Computed values

BiNbK2O6 (Fm-3m, cubic); HSE06@PBE; calculated lowest direct bandgap: 1.840 eV